Calculated properties

compound	case	method	result
transition state in the aqueous cleavage of the Ge-H bond of GeH3-H by HF with H3O⁺	3 further explicit waters, etchant at 1 mol/L, its parts already together, direct path with no adduct; at this point: Ge-F forms, Ge-H breaks and 3 H transfers	ωB97M-V/SMD//B3LYP-D4	WBI of the Ge–H bond to the leaving group 0.44; IAO atomic charge at the Ge centre 0.66 e; leaving-hydrogen IAO charge -0.18 e; Wiberg bond order (WBO) of the forming germanium–fluorine bond 0.26
transition state in the aqueous cleavage of the Ge-H bond of GeH2(SiH3)-H (a cluster model of SiGe) by water (helped by H3PO4)	3 further explicit waters, etchant at 1 mol/L, direct path with no adduct; at this point: Ge-O forms, Ge-H breaks and 2 H transfers	ωB97M-V/SMD//B3LYP-D4	WBI of the Ge–H bond to the leaving group 0.37; IAO atomic charge at the Ge centre 0.47 e; leaving-hydrogen IAO charge -0.15 e; Wiberg bond order (WBO) of the forming germanium–oxygen bond 0.27